We ran PBEsol on a 5-atom Mg cluster on Si(100)-(2×1), with one H on each dimer atom (lowest form found, unreacted with the surface) (remark: the same calculation in r2SCAN+rVV10 missed its lab check; a lower flat form between the capping groups may have been missed; a larger cell may hold a lower, longer shape; rests on an intact structure that is metastable against reacting with the surface; a cluster changed between flat and heaped in this method; the flat form isn't level) and found that its excess energy per atom relative to the bulk metal is 0.95 eV, its Eb/n relative to isolated gas-phase atoms (positive = bound) is 0.76 eV and its energy to split into supported clusters of 3 and 2 atoms is 0.33 eV.